DFT results

formula, symmetry, theory, remark, result, experiment
monoclinic VOF₂, Cc, r²SCAN+rVV10, -, density ρ 3.67 g/cm^3; E_compound − E_competing phases 23 meV/atom; E_coh 5.40 eV per atom, "VOF2 (phase not stated): density 3.396 g/cm³ (293 K, pycnometry)"
rhombohedral Rb₃LuBr₆, R3, r²SCAN0, -, total magnetic moment per atom 0.0 Bohr magnetons per atom, -
tetragonal Mn₄Fe₂AlSi, P4̄m2, r²SCAN+rVV10, -, density ρ 6.61 g/cm^3; E_coh 4.24 eV per atom; Fermi-level density of states 0.269 per eV per atom, -
C6H9PN2, Cm, r²SCAN+D4, -, density ρ 0.94 g/cm^3; E_compound − E_competing phases 287 meV/atom, -
Ni3Cu, Pm-3m, DFT-r2SCAN, -, V/N 11 Å3/atom, -
ErZnAsO, P4/nmm, GW (G0W0 from r²SCAN), 4f levels left out, calculated energy gap 2.1 eV, -
Er4Y3Ir2Po2, Imm2, DFT-r2SCAN, -, E_f -0.9 eV per atom, -
cubic TiBr₃, Pm3̄m, rev-vdW-DF2, -, E_f -1.0 eV per atom, "TiBr3 (BiI3 type, R-3): formation enthalpy -131.5 kcal/mol (298 K)"
tetragonal Ba₂Ca₂As₂O, I4/mmm, DFT-r2SCAN, -, density ρ 4.58 g/cm^3; E_compound − E_competing phases -63 meV/atom; E_coh 4.37 eV per atom, -
monoclinic Zn₃FeN₃, Pm, DFT-r2SCAN, -, density ρ 6.01 g/cm^3; E_compound − E_competing phases 42 meV/atom; E_coh 3.37 eV per atom, -
rhombohedral Sr₃BiO₃I₃, R3̄, DFT-HSE06, -, calculated smallest direct gap 5.15 eV, -
trigonal Na₂Pd₂Sn, P3̄m1, DFT-r2SCAN, -, E_f -0.3 eV per atom, -
Ba7Ga2Sb6, R3, DFT-r2SCAN, -, calculated smallest direct gap 1.23 eV, -
rhombohedral BaTh₂O₂N₂, R3̄m, r²SCAN+rVV10, -, density ρ 9.02 g/cm^3; E_compound − E_competing phases 28 meV/atom; E_coh 6.96 eV per atom, -
orthorhombic Li₂TiS₃, Immm, DFT-r2SCAN, -, total magnetic moment per atom 0.0 Bohr magnetons per atom, -
monoclinic Rb₃Fe₃Cl₁₃, P2, r²SCAN+rVV10, -, E_f -1.5 eV per atom, -